First-principles data

| Compound | Symmetry | System | experiment | Theory | Remark | Result |
|---|---|---|---|---|---|---|
| rhombohedral ordered In0.5Al0.5N | #160 | +1.6% (10-10) biaxial strain | In0.5Al0.5N (alloy, wurtzite, P63mc): optical gap = 2.56 eV (film, sputtered on sapphire, degenerate n-type 10^20-10^21 cm-3, Burstein-Moss shifted) | HSE | - | theoretical lowest direct band-gap energy E_dir 1.732 eV |
| SnPtS3Se | Cm | +2% uniaxial strain along [001] | - | r2SCAN+D3(BJ) | without LO-TO splitting | highest phonon wavenumber at q = 0 (without LO–TO splitting) 330 cm-1 |
| hexagonal Mg2HfZn6 | #191 | - | - | vdW-DF | - | average volume per atom 17.1 Å3/atom |
| MgZn4S4Te | P1 | - | - | SevenNet-l3i5 (machine-learned potential) | - | aggregate shear-wave velocity VS 2.396 km s⁻¹; Debye temperature from elastic constants 283.3 K |
| trigonal ZnS (zinc monosulfide) | #156 | biaxially strained by +2.4% in the (0001) plane, cell otherwise fixed | - | GGA-PBEsol | - | E_strained − E_unstrained 12.30 meV per atom; mean biaxial stress (tension positive) 4.058 GPa |
| tetragonal YCoP2 | #119 | - | - | DFT-LDA | - | density of states within about 0.2 eV of the Fermi energy 0.681 states/eV per atom; average electron speed at the Fermi level 3.359 10⁵ m/s |
| tetragonal AgCa2GaTe4 | #121 | - | - | MACE-MPA-0 (machine-learned potential) | - | G_Hill 5.86 GPa; Young's modulus (Voigt–Reuss–Hill average) 16.50 GPa; second-order elastic constant C11 38.79 GPa; second-order elastic constant C12 26.15 GPa; second-order elastic constant C13 27.48 GPa; second-order elastic constant C33 32.85 GPa |
| tetragonal Ta4RhAu3 | #139 | - | - | GGA-PBEsol | - | lattice parameter along the a axis 5.624 Å; c-axis lattice parameter 8.318 Å; crystal density 17.90 g/cc; average nearest-neighbour interatomic distance 2.812 Å |
| β-MoGe2 | I4/mmm | +1.6% uniaxial strain along [001] | - | DFT-LDA | - | density of states within about 0.2 eV of the Fermi energy 0.275 states/eV per atom; average electron speed at the Fermi level 4.008 10⁵ m/s; E_strained − E_unstrained 3.697 meV per atom; uniaxial stress (tension positive) 4.944 GPa |
| tetragonal BaAg2GaS4 | #121 | - | - | r²SCAN | - | crystal density 4.976 g/cc; average nearest-neighbour interatomic distance 2.470 Å; lattice parameter along the a axis 6.824 Å; c-axis lattice parameter 7.897 Å; ⟨d⟩ from the Ba site to its 8 NNs 3.234 Å |
| A15 Ta3Sn | - | uniaxially strained by -1.5% along [111] | unstrained Ta3Sn (A15, Pm-3n): band gap = 0 eV (a metal, no gap) | GGA-PBEsol | - | theoretical electronic band gap 0.00 eV |
| monoclinic Sc3GaSe4Te2 | #5 | - | - | HSE | - | average electron effective mass 0.25 m0 |